Calculated properties

| Crystal | System | Theory | Remark | Result |
|---|---|---|---|---|
| wurtzite AlN with B on 8.33% of the cation sites, with the dopants confined to every second basal plane | stress-free, Al44B4N48 cell | GGA-PBEsol | not checked against measurements | lattice constant a 3.071 Å; lattice constant c 4.912 Å |
| Zr-substituted Pca2₁ HfO2, 75% of cation sites | stress-free, Zr24Hf8O64 SQS supercell, one configuration | r2SCAN+rVV10 | - | lattice constant a 5.260 Å; lattice constant b 5.050 Å; lattice constant c 5.073 Å |